formula, space group, case, method, remark, highest optical phonon frequency at Γ [cm⁻¹]
trigonal Sc2Si, P-3m1, -, HSE06+D3(BJ), without LO-TO splitting, 357
rhombohedral RuCuBi2O6, R3, at p = 2 GPa, PBEsol, not the ground state; without LO-TO splitting, 591
orthorhombic Nb2Pd3, Immm, [010] axis strained uniaxially by -3%, r2SCAN, without LO-TO splitting, 213
rhombohedral LiThNS, R-3m, with the lattice vectors of LiThNSe, PBEsol, without LO-TO splitting, 550
orthorhombic Ba2TiOS3, Immm, -, HSE06, without LO-TO splitting, 358
tetragonal ordered Cs0.5K0.5LiSe, P4mm, -, PET-MAD-S 1.6 (machine-learned potential), without LO-TO splitting, 354
tetragonal ordered Rb0.5K0.5CaAs, P4mm, -, PBEsol, without LO-TO splitting, 224
orthorhombic MgHgZnS3, Imm2, -, r2SCAN, without LO-TO splitting, 365
rhombohedral Li5Cl4F, R-3m, -, r2SCAN, without LO-TO splitting, 450
cubic magnesium peroxide, -, "-1.5% biaxial strain in (001), no Poisson relaxation", PBEsol, without LO-TO splitting, 922
trigonal Si5Ge, P3m1, -, PET-OMAD-S (machine-learned potential), without LO-TO splitting, 495
tetragonal SrTiPt2Ga, I-4m2, "(001) biaxial strain, ε = -1.5%", HSE06, without LO-TO splitting, 240